First-principles data

- CaCoNiAs$_{2}$(100) surface [I-4m2], 6.0 Å film: PET-OMat-S (machine-learned potential) E$_{surf}$ 0.92 J m⁻²
- CoAuIn$_{2}$Al$_{2}$(11-20) surface [R-3m], 6.3 Å film: PBEsol (remark: doubtful: it includes the strain energy of another functional's geometry) E$_{surf}$ 1.17 J m⁻²
- Cs$_{3}$Rb$_{3}$Cl$_{3}$IBr$_{2}$(100) surface [Cmm2], 8.7 Å film: PBE (remark: doubtful: it includes the strain energy of another functional's geometry) E$_{surf}$ 0.16 J m⁻²
- Li$_{9}$Al$_{4}$(110) surface [P-1], 8.7 Å film: PBE E$_{surf}$ 0.91 J m⁻²
- Hf$_{2}$Ti$_{2}$CN(010) surface [Cmmm], 15.3 Å film: rev-vdW-DF2 (remark: doubtful: it includes the strain energy of another functional's geometry) E$_{surf}$ 2.74 J m⁻²
- CuAl$_{4}$(001) surface [Immm], 14.0 Å film: PBEsol E$_{surf}$ 1.05 J m⁻²
- InGaP$_{2}$(11-20) surface [P3m1], 8.0 Å film: r2SCAN E$_{surf}$ 0.64 J m⁻²
- ZrTiO4 [P21], (001) surface, 5.1 Å film: MACE-MPA-0 (machine-learned potential) E$_{surf}$ 1.87 J m⁻²
- NbNO(110) surface [I4$_{1}$md], 7.0 Å film: PET-MAD-S 1.6+D3(BJ) (machine-learned potential) E$_{surf}$ 1.72 J m⁻²
- 2H-ScCuO$_{2}$(11-20) surface [P6$_{3}$/mmc], 4.9 Å film: PBE E$_{surf}$ 1.07 J m⁻²
- ditantalum silicide(101) surface [I4/mcm], 9.7 Å film: revPBE (remark: doubtful: it includes the strain energy of another functional's geometry) E$_{surf}$ 2.42 J m⁻²
- GeSiN2O [P21], (001) surface, 19.2 Å film: MACE-MPA-0+D3(BJ) (machine-learned potential) E$_{surf}$ 1.64 J m⁻²
- Co2Si-type dinickel germanide(010) surface, 7.6 Å film: r2SCAN (remark: doubtful: it includes the strain energy of another functional's geometry) E$_{surf}$ 1.71 J m⁻²
- Sn2STe [R-3m], (11-20) surface, 8.5 Å film: PBE E$_{surf}$ 0.15 J m⁻²
- ZrSiO4 [I41/amd], (110) surface, 4.6 Å film: LDA E$_{surf}$ 1.54 J m⁻²
- Al [Fm-3m], (001) surface, 10.1 Å film: SCAN E$_{surf}$ 1.10 J m⁻² [measured: Al (Fm-3m): mean surface energy = 1.08 J/m² (polycrystal)]